Computed values

Q: What does HSE06 ΔSCF on r2SCAN+rVV10 geometries give for an O atom (bonded to Ru) of intact adsorbed RuO4 on pristine monoclinic HfO2(001) (coverage 0.95 per nm²) (remark: its lab check passed, but had no case like this; the surface is metastable, as it has a lower form; a bond of the surface opens; less sure, as electrons probably drifted into a level that the hole pulls down)?
A: The O 1s BE (vs. E_vac of the adsorbate-free surface, one-point calibration to experiment) is 538.08 eV and the binding energy offset of the oxygen 1s photoemission peak from the substrate's own peak is 2.04 eV.

Task: estimate the PBEsol ΔSCF on r2SCAN+rVV10 geometries result for an O atom (in C3CoNO4; bonded to C and Co) of reacted Co(CO)3(NO) (split into C2CoNO3 (on Ir) and CO (on Ir and O)) on Ir(111), with a quarter layer of O in fcc hollows (2×2) (coverage 0.98 per nm²) (remark: its lab check passed, but had no case like this; other products may be lower).
Answer: O 1s BE (vs. EF, one-point calibration to experiment) 530.94 eV

Q: What does r2SCAN ΔSCF on r2SCAN+rVV10 geometries give for an O atom (bonded to H and C; donating an H bond to O) of intact adsorbed 2,2,6,6-tetramethyl-3,5-heptanedione (enol) on adsorbate-free Cu(111) (coverage 0.67 per nm²) (remark: its lab check passed, but had no case like this)?
A: The O 1s BE (vs. EF, one-point calibration to experiment) is 532.92 eV.

Q: What does r2SCAN ΔSCF on r2SCAN+rVV10 geometries give for a surface O atom (bonded to Al, and to Si of the adsorbate; 0.1 Å below the adsorbate-free surface's top heavy atom) beside the adsorbed product of the step O-H* + SiH3(NiPr2) → O-SiH3* + HNiPr2 on amorphous Al2O3 with 7.2 OH per nm² (coverage 0.90 per nm²) (remark: its lab check passed, but had no case like this; one small patch, and a learned potential made the glass; the surface is metastable, as it has a lower form; the product may have lower forms)?
A: The O 1s BE (vs. E_vac of the adsorbate-free surface, one-point calibration to experiment) is 535.96 eV, the binding energy offset of the oxygen 1s photoemission peak from the substrate's own peak is -0.08 eV, the O 1s XPS shift due to initial-state effects, measured from the substrate's own peak is -0.56 eV and the screening component of the substrate-referenced oxygen 1s binding-energy shift is 0.48 eV.

Q: What does HSE06 ΔSCF on r2SCAN+rVV10 geometries give for an O atom (in CHO2; bonded to C; accepting an H bond from O) of reacted HCOOH (split into CHO2 (on Ga) and H (on O)) on hydroxylated β-Ga2O3(010) surface with 5.8 terminal and 5.8 bridging OH groups per nm² (coverage 0.73 per nm²) (remark: its lab check passed, but had no case like this; other products may be lower)?
A: The O 1s BE (vs. E_vac of the adsorbate-free surface, one-point calibration to experiment) is 537.12 eV and the binding energy offset of the oxygen 1s photoemission peak from the substrate's own peak is 1.37 eV.

Q: What does PBEsol ΔSCF on r2SCAN+rVV10 geometries give for a surface O atom (bonded to H and Ta, and to Ti of the adsorbate; donating an H bond to O; 1.1 Å below the adsorbate-free surface's top heavy atom) beside the adsorbed product of the step O-H* + Ti(OiPr)4 → O-Ti(OiPr)3* + iPrOH on amorphous Ta2O5 with 4.7 OH per nm² (coverage 0.79 per nm²) (remark: its lab check passed, but had no case like this; one small patch, and a learned potential made the glass; the surface is metastable, as it has a lower form; the product may have lower forms)?
A: The O 1s BE (vs. E_vac of the adsorbate-free surface, one-point calibration to experiment) is 535.98 eV and the binding energy offset of the oxygen 1s photoemission peak from the substrate's own peak is 0.63 eV.

Task: estimate the HSE06 ΔSCF on r2SCAN+rVV10 geometries result for an O atom (in C5H2F6O2; bonded to C, and to Si of the surface; accepting an H bond from O) of reacted hexafluoroacetylacetone (enol) (inserted into a surface Si-Si bond) on Si(100)-(2×1), with one F on each dimer atom (coverage 0.85 per nm²) (remark: its lab check passed, but had no case like this; other products may be lower).
Answer: O 1s BE (vs. E_vac of the adsorbate-free surface, one-point calibration to experiment) 538.50 eV

Q: What does r2SCAN ΔSCF on r2SCAN+rVV10 geometries give for an O atom (in a molecule with no bond to the surface; bonded to C and Al) of intact adsorbed AlMe2(OiPr) on Ru(0001), with a full layer of H in fcc hollows (coverage 0.99 per nm²) (remark: its lab check passed, but had no case like this; at best metastable, as a reacted form is lower)?
A: The O 1s BE (vs. EF, one-point calibration to experiment) is 530.37 eV.